[DFT-LDA] GeH [P-3m1, #164], two-dimensional (2D) nanosheet, 3-layer: ionization energy = 5.00 eV